| formula | space group | case | method | remark | result |
|---|---|---|---|---|---|
| the aqueous cleavage of the Si-O bond of Si(OH)-O at a corner of the cube Si8O12, whose other corners bear H (a cluster model of SiO2) by HF2⁻ | - | 3 further explicit waters, etchant at 1 mol/L, associative path | ωB97M-V/SMD//B3LYP-D4 | this method missed its lab check | complexation free energy at 25 °C (reactant complex minus separated reactants) 16.7 kJ mol⁻¹; ΔG(INT) vs. separated reactants (adduct, 25 °C) 3.6 kJ mol⁻¹; G$_{rel}$ of transition state 2 (H transfer and Si–O bond rupture, 25 °C, zero at the isolated reactants) 51.3 kJ mol⁻¹; product-complex free energy at 25 °C, referenced to the free reactants 10.6 kJ mol⁻¹ |
| Ti(0001) + 0.8 Br nm⁻² (terrace) | - | etch step *TiBr2 + *Br → TiBr3(g) (the Ti is an adatom, and takes Br from the terrace), 1.19 nm^2 surface supercell | r2SCAN+rVV10 | not checked against measurements; other bonds change too; r2SCAN+rVV10's magnetism here may be an artefact | surface reaction energy before product desorption 0.15 eV |
| GeSi$_3$ | P$\bar{4}$m2, #115 | interstitial Pd atom (Pd$_{i}$), chemically ordered alloy, elemental reservoirs (Δμ$_i$ = 0 for all species) | r2SCAN with HSE06 band edges | a lower state may be missing; not checked against measurements | defect formation enthalpy with the Fermi energy at midgap 0.84 eV; lowest-formation-energy charge state at midgap 0.00 e |
| free pair of neutral rubidium and iodine atoms | - | lowest-energy state found, zero impact parameter, as a function of c.m. collision energy | scalar-relativistic LDA | not checked against measurements | distance of closest approach at 1 eV 2.209 angstrom; distance of closest approach at 3 eV 2.110 angstrom; distance of closest approach at 10 eV 1.892 angstrom; distance of closest approach at 30 eV 1.593 angstrom; distance of closest approach at 100 eV 1.251 angstrom; distance of closest approach at 300 eV 0.955 angstrom |
| an isolated pair of neutral Kr and Hg atoms | - | lowest electronic state found, spin-unrestricted | scalar-relativistic r2SCAN | - | ⟨S**2⟩ at r = 0.8 Å 0.00; ⟨S**2⟩ at r = 0.9 Å 0.00; ⟨S**2⟩ at r = 1 Å 0.00; ⟨S**2⟩ at r = 1.1 Å 0.00; ⟨S**2⟩ at r = 1.2 Å 0.00; ⟨S**2⟩ at r = 1.3 Å 0.00 |
| [Si(C$_3$H$_2$O$_4$)$_2$(OH)(H$_2$O)]− in water | - | octahedral, singlet, ligand bound by 4 carboxyl O; ligand, in any protonation state: malonate | B3LYP-D4/C-PCM with no outer waters | - | minimum Si–O_carboxyl bond distance 1.768 angstrom; longest bonded Si–O(carboxy) distance 1.791 angstrom; Si–O(hydroxide) bond distance 1.690 angstrom; distance between silicon and the coordinated water oxygen 1.945 angstrom |
| Ga–O bond cleavage in Ga(OH)$_2$(H$_2$O)-OGa(OH)$_2$(H$_2$O) (a cluster model of Ga$_2$O$_3$) by HF in aqueous solution | - | 3 additional explicit water molecules, 1 M etchant, pathway in which the metal first binds the incoming group | ωB97M-V/SMD//B3LYP-D4 | this method missed its lab check; the change with temperature is unreliable; the metal has fewer neighbors than in many solids, so may react far more easily than its film; the metal may hold too few waters; ωB97M-V's barriers on metals are below measured ones; forms with a further bridge, which can be much lower, were left out | Gibbs free energy of activation ΔG‡ at 80 °C for the greatest climb from the reactants or any previously reached minimum 36.7 kJ mol⁻¹; log10 of the reaction rate per bond in 1/s from the Eyring equation at 80 °C with 1 M etchant 7.4 |
| P42/mnm SnO$_2$ containing 8.6×10²⁰ Nb atoms/cm³ in place of 3.12% of the Sn atoms | - | periodically doped with neutral impurities, r2SCAN cell parameters from before doping | DFT (r2SCAN) | not checked against measurements | average relative lattice constant change expected on relaxing the supercell 0.070 %; fractional change in the c lattice constant if the supercell were relaxed 0.129 %; stress-free strain perpendicular to c 0.041 %; ratio of linear lattice strain to dopant concentration, ε/N 0.82 Å3; calculated change in E$_g$ due only to the lattice strain from the dopants -0.027 eV |